{"compound": "CuI with 10^16.5 lithium dopant atoms per cubic centimetre, synthesized at 200 °C with the anion share set to 0.7", "method": "HSE (33% exact exchange) defect energies in mass action", "log10 of the hole concentration in cm⁻³": 19.54, "dopant chemical potential relative to saturation [eV]": -0.350}
{"compound": "NV⁻ in diamond, 2.27% ¹³C", "method": "r2SCAN with broken-symmetry determinants", "energy of the S = 0 state relative to the S = 1 state [eV]": 0.29}